DFT results

According to r²SCAN, MgNaBO₃ (space group C2/c, monoclinic) has a 2p orbital population per B atom (occupied states) of 1.1, a boron 2p band centre (filled states only, valence band top at zero) of -4.84 eV, a 2p orbital population per O atom (occupied states) of 5.2 and an oxygen 2p band centre (filled states only, valence band top at zero) of -3.11 eV.
At the r2SCAN+rVV10 level, SnLu₂At₂ (space group R3̄m, rhombohedral) shows a 5p orbital population per Sn atom (occupied states) of 3.4, a tin 5p band centre (filled states only, valence band top at zero) of -1.68 eV, a 6p orbital population per At atom (occupied states) of 5.2 and an astatine 6p band centre (filled states only, valence band top at zero) of -3.76 eV.
At the r²SCAN level, AlZn₃Mg₂ (space group R3̄m, rhombohedral) shows a 3d orbital population per Zn atom (occupied states) of 10, an occupied Zn 3d band center relative to the Fermi level of -8.09 eV, a 3p orbital population per Al atom (occupied states) of 3.6 and an occupied Al 3p band center relative to the Fermi level of -3.87 eV.
At the r2SCAN+rVV10 level, Au₂NaRb₃Sb₂ (space group Pm, monoclinic) shows a 4p orbital population per Rb atom (occupied states) of 6.0, a rubidium 4p band centre (filled states only, valence band top at zero) of -11.93 eV, a 5d orbital population per Au atom (occupied states) of 9.8, a gold 5d band centre (filled states only, valence band top at zero) of -3.67 eV, a 5s orbital population per Sb atom (occupied states) of 1.7 and an antimony 5s band centre (filled states only, valence band top at zero) of -8.41 eV.
According to r²SCAN, TlSn2SbO8 (space group Cmmm) has a 6s orbital population per Tl atom (occupied states) of 0.7, a thallium 6s band centre (filled states only, valence band top at zero) of -5.67 eV, a 6p orbital population per Tl atom (occupied states) of 0.7, a thallium 6p band centre (filled states only, valence band top at zero) of -3.15 eV, a 5s orbital population per Sn atom (occupied states) of 0.6 and a tin 5s band centre (filled states only, valence band top at zero) of -6.64 eV.
According to r²SCAN, Co₅Fe₁₂Ce₂ (space group R3̄m, rhombohedral) has a 3d orbital population per Co atom (occupied states) of 7.8 and an occupied Co 3d band center relative to the Fermi level of -2.67 eV.
At the r²SCAN level, Ga₄Pt₃NiCa₂ (space group P4̄m2, tetragonal) shows a 4p orbital population per Ga atom (occupied states) of 2.4 and an occupied Ga 4p band center relative to the Fermi level of -3.45 eV.
According to r2SCAN+rVV10, Bi₂AuTe (space group R3̄m, rhombohedral) has a 5s orbital population per Te atom (occupied states) of 1.9, an occupied Te 5s band center relative to the Fermi level of -11.30 eV, a 5p orbital population per Te atom (occupied states) of 4.2 and an occupied Te 5p band center relative to the Fermi level of -2.89 eV.
According to r2SCAN+rVV10, Sr3AlAs3 (space group Cmce) has a 3p orbital population per Al atom (occupied states) of 2.0, a 4s orbital population per As atom (occupied states) of 1.7, an arsenic 4s band centre (filled states only, valence band top at zero) of -9.71 eV, a 4p orbital population per As atom (occupied states) of 4.6 and an arsenic 4p band centre (filled states only, valence band top at zero) of -1.42 eV.
According to r²SCAN, SrCaPtAg (space group F-43m) has a 5d orbital population per Pt atom (occupied states) of 9.5, an occupied Pt 5d band center relative to the Fermi level of -2.74 eV, a 4d orbital population per Ag atom (occupied states) of 9.9 and an occupied Ag 4d band center relative to the Fermi level of -5.27 eV.
At the r2SCAN+rVV10 level, UBi₃K₃Se₈ (space group R3̄m, rhombohedral) shows a 3p orbital population per K atom (occupied states) of 6.0, a potassium 3p band centre (filled states only, valence band top at zero) of -14.05 eV, a 6s orbital population per Bi atom (occupied states) of 2.0, a bismuth 6s band centre (filled states only, valence band top at zero) of -10.48 eV, a 6p orbital population per Bi atom (occupied states) of 2.2 and a 6d orbital population per U atom (occupied states) of 2.4.
At the r²SCAN level, Sc2Rh2In (space group Immm) shows a 5p orbital population per In atom (occupied states) of 2.4 and an occupied In 5p band center relative to the Fermi level of -2.96 eV.
At the r²SCAN level, Zr₂P (space group Pnma, orthorhombic) shows a 4d orbital population per Zr atom (occupied states) of 3.2, an occupied Zr 4d band center relative to the Fermi level of -1.74 eV, a 3p orbital population per P atom (occupied states) of 3.7 and an occupied P 3p band center relative to the Fermi level of -3.85 eV.
According to r²SCAN, Pd₉LaBa₂ (space group R3̄m, rhombohedral) has a 4d orbital population per Pd atom (occupied states) of 9.4 and an occupied Pd 4d band center relative to the Fermi level of -2.41 eV.
According to r²SCAN, Sn₄Ag₃Sr₂Ge (space group P4̄m2, tetragonal) has a 4s orbital population per Ge atom (occupied states) of 1.6, an occupied Ge 4s band center relative to the Fermi level of -8.41 eV, a 4p orbital population per Ge atom (occupied states) of 2.8 and an occupied Ge 4p band center relative to the Fermi level of -3.60 eV.
According to r²SCAN, ZnMg₂AsN (space group P4/mmm, tetragonal) has a 3d orbital population per Zn atom (occupied states) of 10, a zinc 3d band centre (filled states only, valence band top at zero) of -7.25 eV, a 4s orbital population per As atom (occupied states) of 1.8, an arsenic 4s band centre (filled states only, valence band top at zero) of -10.27 eV, a 4p orbital population per As atom (occupied states) of 5.0 and an arsenic 4p band centre (filled states only, valence band top at zero) of -2.04 eV.
According to r2SCAN+rVV10, At₂Br (space group C2, monoclinic) has a 6p orbital population per At atom (occupied states) of 4.9, an astatine 6p band centre (filled states only, valence band top at zero) of -1.93 eV, a 4p orbital population per Br atom (occupied states) of 5.2 and a bromine 4p band centre (filled states only, valence band top at zero) of -2.61 eV.
At the r²SCAN level, HfZr5Ru4 (space group P4/mmm) shows a 5d orbital population per Hf atom (occupied states) of 3.1, an occupied Hf 5d band center relative to the Fermi level of -1.23 eV, a 4d orbital population per Zr atom (occupied states) of 2.9, an occupied Zr 4d band center relative to the Fermi level of -2.52 eV, a 4d orbital population per Ru atom (occupied states) of 7.4 and an occupied Ru 4d band center relative to the Fermi level of -2.68 eV.
At the r²SCAN level, CeNa₃F₈ (space group Pm3̄m, cubic) shows a 5d orbital population per Ce atom (occupied states) of 1.1, an occupied Ce 5d band center relative to the Fermi level of -2.31 eV, a 4f orbital population per Ce atom (occupied states) of 0.8, an occupied Ce 4f band center relative to the Fermi level of -1.13 eV, a 2p orbital population per F atom (occupied states) of 5.5 and an occupied F 2p band center relative to the Fermi level of -1.25 eV.
According to r²SCAN, B2 NiSi (space group Pm-3m) has a 3d orbital population per Ni atom (occupied states) of 8.9, an occupied Ni 3d band center relative to the Fermi level of -3.42 eV, a 3p orbital population per Si atom (occupied states) of 2.9 and an occupied Si 3p band center relative to the Fermi level of -6.22 eV.
At the r²SCAN level, CTA (CsTiO₅As) shows a 5p orbital population per Cs atom (occupied states) of 5.9, a cesium 5p band centre (filled states only, valence band top at zero) of -5.61 eV, a 3d orbital population per Ti atom (occupied states) of 1.9, a titanium 3d band centre (filled states only, valence band top at zero) of -2.64 eV, a 4s orbital population per As atom (occupied states) of 0.5 and an arsenic 4s band centre (filled states only, valence band top at zero) of -8.17 eV.
According to r²SCAN, Co5NiPt6 (space group Immm) has a 3d orbital population per Co atom (occupied states) of 7.6, an occupied Co 3d band center relative to the Fermi level of -2.79 eV, a 3d orbital population per Ni atom (occupied states) of 8.7, an occupied Ni 3d band center relative to the Fermi level of -2.15 eV, a 5d orbital population per Pt atom (occupied states) of 9.0 and an occupied Pt 5d band center relative to the Fermi level of -3.79 eV.
According to r²SCAN, Y₇La₅ (space group C2/m, monoclinic) has a 5d orbital population per La atom (occupied states) of 2.5, an occupied La 5d band center relative to the Fermi level of -0.98 eV, a 4f orbital population per La atom (occupied states) of 0.1, an occupied La 4f band center relative to the Fermi level of -0.59 eV, a 4d orbital population per Y atom (occupied states) of 1.9 and an occupied Y 4d band center relative to the Fermi level of -0.87 eV.
According to r²SCAN, Sr2PdZn2 (space group C2/m) has a 4d orbital population per Pd atom (occupied states) of 9.7, an occupied Pd 4d band center relative to the Fermi level of -3.03 eV, a 3d orbital population per Zn atom (occupied states) of 10 and an occupied Zn 3d band center relative to the Fermi level of -7.36 eV.
According to r²SCAN, In₂AuLa₈ (space group C2/m, monoclinic) has a 5d orbital population per La atom (occupied states) of 2.3, an occupied La 5d band center relative to the Fermi level of -1.26 eV, a 4f orbital population per La atom (occupied states) of 0.1, an occupied La 4f band center relative to the Fermi level of -0.88 eV, a 5d orbital population per Au atom (occupied states) of 9.5 and an occupied Au 5d band center relative to the Fermi level of -5.12 eV.
According to r²SCAN, CuY₂Ge₂ (space group C2/m, monoclinic) has a 4p orbital population per Ge atom (occupied states) of 3.1 and an occupied Ge 4p band center relative to the Fermi level of -2.92 eV.
According to r²SCAN, Sr5YZn6 (space group Cmmm) has a 4d orbital population per Y atom (occupied states) of 2.8, an occupied Y 4d band center relative to the Fermi level of -1.45 eV, a 3d orbital population per Zn atom (occupied states) of 10 and an occupied Zn 3d band center relative to the Fermi level of -7.19 eV.
According to r²SCAN, Rh5Ga2P (space group Pbam) has a 4d orbital population per Rh atom (occupied states) of 8.3, an occupied Rh 4d band center relative to the Fermi level of -2.75 eV, a 4s orbital population per Ga atom (occupied states) of 1.1, an occupied Ga 4s band center relative to the Fermi level of -7.55 eV, a 4p orbital population per Ga atom (occupied states) of 2.0 and an occupied Ga 4p band center relative to the Fermi level of -4.12 eV.
At the r²SCAN level, CdSiN₂ (space group Pna2₁, orthorhombic) shows a 4d orbital population per Cd atom (occupied states) of 10, a cadmium 4d band centre (filled states only, valence band top at zero) of -7.55 eV, a 3p orbital population per Si atom (occupied states) of 1.2, a silicon 3p band centre (filled states only, valence band top at zero) of -5.00 eV, a 2p orbital population per N atom (occupied states) of 4.6 and a nitrogen 2p band centre (filled states only, valence band top at zero) of -3.15 eV.
At the r2SCAN+rVV10 level, PaHg₃Cl₆ (space group C2/m, monoclinic) shows a 5d orbital population per Hg atom (occupied states) of 10, an occupied Hg 5d band center relative to the Fermi level of -6.36 eV, a 6d orbital population per Pa atom (occupied states) of 2.5, a 5f orbital population per Pa atom (occupied states) of 1.6, an occupied Pa 5f band center relative to the Fermi level of -3.31 eV and a 3p orbital population per Cl atom (occupied states) of 5.3.
According to r²SCAN, Al₂MnSe₃S (space group P1, triclinic) has a 3d orbital population per Mn atom (occupied states) of 5.3, a manganese 3d band centre (filled states only, valence band top at zero) of -2.45 eV, a 3p orbital population per Al atom (occupied states) of 1.6, a 4p orbital population per Se atom (occupied states) of 4.7, a selenium 4p band centre (filled states only, valence band top at zero) of -2.19 eV and a 3p orbital population per S atom (occupied states) of 4.8.
According to r²SCAN, Ga₃MgBa₂Ge₄ (space group P4̄m2, tetragonal) has a 5p orbital population per Ba atom (occupied states) of 5.9, an occupied Ba 5p band center relative to the Fermi level of -14.15 eV, a 4s orbital population per Ga atom (occupied states) of 1.2, an occupied Ga 4s band center relative to the Fermi level of -6.78 eV, a 4p orbital population per Ga atom (occupied states) of 2.2 and an occupied Ga 4p band center relative to the Fermi level of -4.22 eV.